Crystal; Case; Method; Remark; Valence band edge of the top half of the slab, referenced to the vacuum level [eV]; E_CBM − E_vac for the slab's top half [eV]
initially bare amorphous HfO2, after adsorbing 15.1 HF per nm²; 1.20 nm² cell; HSE06//r²SCAN+rVV10; "a rebuilt layer, which a real surface needn't reach; one patch of a glass that a learned potential made"; -8.27; -2.64
initially bare anatase TiO2(101), after replacing 5.2 O per nm² by S; 1.16 nm² surface cell; r²SCAN+rVV10; -; -7.11; -5.75
initially bare AlN(10-10), after replacing 2.2 N per nm² by 3 Cl each; 0.93 nm² cell; HSE06//r²SCAN+rVV10; -; -7.84; -2.98
hydroxylated α-Al2O3(0001), with 15.3 bridging OH per nm², after replacing 5.1 OH per nm² by F; 1.37 nm² cell; r²SCAN+rVV10; -; -6.87; -0.51
initially bare Si0.5Ge0.5(100), with buckled dimers (p(2×2)), after adsorbing 1.6 F per nm²; 1.23 nm² surface cell; HSE06//r²SCAN+rVV10; "one random arrangement of the alloy; r2SCAN+rVV10 missed its lab check on level shifts"; -5.70; -4.75
α-SiO2(0001) (quartz, bare siloxane termination + 2.8 adsorbed HF per nm²); 1.44 nm² surface cell; r²SCAN+rVV10; a rebuilt layer, which a real surface needn't reach; -8.79; -2.43
otherwise clean (10-10) surface of β-Si3N4 at an adsorbed HF coverage of 0.8 nm⁻²; 1.32 nm² surface cell; r²SCAN+rVV10; a rebuilt layer, which a real surface needn't reach; -5.30; -3.19
F-substituted GaN(0001) (5.7 NH2 replaced per nm², top Ga initially 75% NH2-capped and 25% NH3-capped); 1.05 nm² surface cell; HSE06//r²SCAN+rVV10; the polar slab has an unscreened field; -6.82; -2.66
hydroxylated bixbyite In2O3 (111) slab, 3.4 bridging OH per nm², 2.3 OH per nm² replaced by Br; 1.78 nm² surface cell; HSE06//r²SCAN+rVV10; -; -7.74; -4.90
fluorinated MgO(111) (13.1 bridging F/nm²) after O → 2 F exchange at 2.2 sites per nm²; 0.92 nm² surface cell; r²SCAN+rVV10; a rebuilt layer, which a real surface needn't reach; -6.46; -1.62
rearranged, otherwise clean β-Ga2O3(010) slab with HBr adsorbed at an areal density of 0.7 nm⁻²; 1.37 nm² surface cell; r²SCAN+rVV10; -; -7.09; -4.47